DFT results

At the transition-state theory on optB88-vdW//r2SCAN+rVV10 level, the reaction Ge2H6 → GeH3* + GeH3* (opening one of the surface's Si-O bonds) on amorphous SiO2 dried to 1.4 free OH per nm², with strained Si atoms exposed (cell footprint 1.45 nm², gas pressure set to 10 Pa) (remark: r2SCAN+rVV10 missed its lab check on sticking probabilities; one patch of a glass that a learned potential made; the product can fall back, so it assumes a further step that takes 1 s; the slab has a lower form; with estimated vibrations) shows a log10 of the net turnover frequency in s⁻¹ at 150 °C, neglecting competing reactions of -8.6, a log10 of the net turnover frequency in s⁻¹ at 250 °C, neglecting competing reactions of -7.5, a log10 of the net turnover frequency in s⁻¹ at 350 °C, neglecting competing reactions of -8.2 and a log10 of the net turnover frequency in s⁻¹ at 450 °C, neglecting competing reactions of -8.8.